DFT results

| Compound | Case | Method | Remark | Result |
|---|---|---|---|---|
| 4H-SiC(0001) with one Si–H bond at every outermost Si atom | band of the bend of SiH bonded to three C (8 modes per cell) at the reacting site after the step Si-H* + Hf(NMe2)4 → Si-Hf(NMe2)3* + HNMe2, simulation cell of 1.0 nm² | PBEsol | the product may have lower forms; less sure, as it couples to atoms that were held | harmonic band position averaged over modes with intensities as weights 729 cm^-1 |
| α-cristobalite SiO2(101) surface with 4.9 single silanol groups per nm² | band of the B-O stretch of O bonded to B and Hf (mixed with the B-O stretch of OH bonded to B and Hf; B-O stretch of O bonded to B and Si; one mode per cell) at the reacting site after the step B-O-H* + HfCl4 → B-O-HfCl3* + HCl (earlier: BCl3 binds at O-H and loses Cl as HCl, then H2O replaces the grafted group's Cl with OH, releasing HCl (twice)), simulation cell of 1.6 nm² | rev-vdW-DF2 | such values missed their lab check in r2SCAN+rVV10; the product may have lower forms | band position (harmonic approximation) 1222 cm^-1 |